Computed values

r2SCAN+U+rVV10 gives orthorhombic InCoF7 (Imm2, No. 44) a ΔEf of -2.15 eV atom⁻¹. r2SCAN+rVV10 predicts that tetragonal TcKAs (P4/nmm, No. 129) has a ΔEf of -0.31 eV atom⁻¹. r2SCAN+U predicts that triclinic VFeO3 (P-1, No. 2) has a ΔEf of -2.08 eV atom⁻¹. r2SCAN+U gives orthorhombic NiCa4O5 (Pmn21, No. 31) a ΔEf of -2.83 eV atom⁻¹. r2SCAN+rVV10 predicts that orthorhombic AlSmSF4 (Cmcm, No. 63) has a ΔEf of -3.59 eV atom⁻¹. r2SCAN gives orthorhombic PdMg2O4 (Imma, No. 74) a ΔEf of -1.94 eV atom⁻¹. r2SCAN gives cubic Co2TaHf (Fm-3m, No. 225) a ΔEf of -0.27 eV atom⁻¹. PBEsol predicts that orthorhombic Mo2NiLiN4 (Pbcm, No. 57) has a ΔEf of -0.54 eV atom⁻¹. r2SCAN gives orthorhombic InMn2Th2 (Cmmm, No. 65) a ΔEf of -0.14 eV atom⁻¹. r2SCAN predicts that Ti2CuSn (P4/nmm) has a ΔEf of -0.25 eV atom⁻¹. r2SCAN gives orthorhombic LiSi2N3 (Cmc21, No. 36) a ΔEf of -1.32 eV atom⁻¹. r2SCAN gives orthorhombic RhTlO3 (Pnma, No. 62) a ΔEf of -0.85 eV atom⁻¹.